DFT results

Within HSE06, ScHf$_5$ [P$\bar{6}$2m] (remark: without LO-TO splitting) is found to have a highest optical phonon frequency at Γ of 220 cm⁻¹. Pt$_2$Au$_3$ [R$\bar{3}$m] (biaxial ε$_∥$ = +2%, (0001) plane) was studied in r2SCAN (remark: without LO-TO splitting), where its highest optical phonon frequency at Γ equals 165 cm⁻¹. Within HSE12s, CaZnP [C2/m] (remark: without LO-TO splitting) is found to have a highest optical phonon frequency at Γ of 287 cm⁻¹. Within PBEsol, n = 2 Ruddlesden–Popper Sr$_3$Ti$_2$O$_7$ (biaxial ε$_∥$ = +0.8%, (001) plane) (remark: without LO-TO splitting) is found to have a highest optical phonon frequency at Γ of 691 cm⁻¹.